r2SCAN meta-GGA predicts that substitutional Ga on the Si site (Ga_Si) (next to 4 Ge) in rhombohedral SnGe₇Si₂ in R3m (x_Ga = 16.7%) has an electronic density of states near the Fermi level (within about 0.4 eV) of 0.090 states/eV per atom.

PBEsol+D3(BJ) predicts that the neutral O vacancy (V_O) in rutile tin dioxide in P4₂/mnm (24-atom simulation cell, O-rich chemical potentials) (remark: doubtful: it includes the strain energy of another functional's geometry) has a formation enthalpy of 3.97 eV.

r2SCAN meta-GGA gives monoclinic InSc₃Y₂N₆ in C2/m a formation energy per atom of -1.73 eV per atom.

DFT (PBE) predicts that substitutional Cr on the Fe site (Cr_Fe) in L12 FeNi₃ in Pm-3m (1 of 8 replaced) has an electronic density of states near the Fermi level (within about 0.4 eV) of 0.934 states/eV per atom, a spin polarisation in the vicinity of the Fermi level of -40.16 %, a net spin magnetization integrated over the cell of 36.73 μB and a largest local magnetic moment (spin contribution) of 2.955 μB.

GFN1-xTB (tight binding) predicts that substitutional Sb on the W site (Sb_W) in hexagonal WNbS₂Se₂ in P-6m2 (x_Sb = 11.1%) has an electronic density of states near the Fermi level (within about 0.4 eV) of 0.568 states/eV per atom.

PET-OMat-S (machine-learned potential) gives hexagonal Co₂PBr in P-6m2 a bulk modulus of 107 GPa.

DFT (PBEsol) gives a nanosheet of gallium selenide an electron affinity of 4.11 eV.

PBE+D3 gives a nanosheet of monoclinic Bi₂Sb₂Se₃Te₃ in Cm (2L) a m_h* (harmonic average over directions) of 0.304 m0.

DFT (PBEsol) gives orthorhombic silica(010) surface in Pna2₁ (t_film = 7.0 Å) a surface energy per unit area of 2.02 J/m². In the lab, SiO2 (amorphous) shows a mean surface energy of 0.259 J/m² (296 K, surface in air, HF solution calorimetry).

DFT-LDA gives monoclinic GaIn₅Se₆ in Cm (remark: doubtful: it includes the strain energy of another functional's geometry) a formation energy per atom of -0.52 eV per atom.

DFT (PBEsol) gives trigonal TaTiN₂(10-10) surface in P-3m1 (t_film = 7.6 Å) a work function of 4.14 eV.

r2SCAN meta-GGA predicts that substitutional Nb on the Ti site (Nb_Ti) in tetragonal hafnium titanate in I4₁md (1 of 6 replaced) has a lattice parameter a of 6.687 Å, a unit cell dimension c of 6.204 Å, a doped-site bond distance d_avg, averaged over the 6 nearest neighbours of 2.005 Å and a lattice volume change on a per-atom basis of 1.171 %.